Simulation summary

| crystal | symmetry | functional | result |
|---|---|---|---|
| Tl2YScS4 | P2/m | r2SCAN+rVV10 | occupied S 3p band center relative to the valence band maximum -2.79 eV |
| D019 Al$_3$Y | - | DFT (r2SCAN) | elastic constant C$_{11}$ 105 GPa; elastic constant C$_{12}$ 56.5 GPa; elastic constant C$_{13}$ 46.7 GPa; elastic constant C$_{33}$ 169 GPa; elastic constant C$_{44}$ 76.7 GPa |
| AuK$_4$OBr | Cmcm, no. 63 | r2SCAN+rVV10 | formation energy -1.1 eV/atom |
| Zn$_4$Au$_5$Sc | P4/mmm, no. 123 | DFT (r2SCAN) | N(E$_F$) 0.30 per eV per atom |
| Al$_3$Zn$_2$Ca | P6/mmm, no. 191 | DFT (r2SCAN) | imaginary part of the interband dielectric function at 0.5 eV 69; imaginary part of the interband dielectric function at 0.75 eV 57; imaginary part of the interband dielectric function at 1 eV 36; imaginary part of the interband dielectric function at 1.25 eV 25; imaginary part of the interband dielectric function at 1.5 eV 28; imaginary part of the interband dielectric function at 2 eV 28 |
| Sr2RhHfO6 | C2/m | DFT (r2SCAN) | distance between the nearest rhodium and oxygen atoms 1.98 Å; distance between the nearest hafnium and oxygen atoms 2.05 Å; distance between the nearest strontium and oxygen atoms 2.56 Å |
| In$_2$Ti$_6$H | Fm-3m, no. 225 | DFT (r2SCAN) | real part of the relative permittivity at 633 nm -1.8; imaginary permittivity ε″ at 633 nm 20 |
| BaCaGa4O8 | Imm2 | r2SCAN shifted to the HSE06 gap | long-wavelength refractive index 1.78; high-frequency relative permittivity 3.16; real part of the complex refractive index at 589 nm 1.80; long-wavelength birefringence 0.030; birefringence (λ = 589 nm) 0.031; V$_d$ 43 |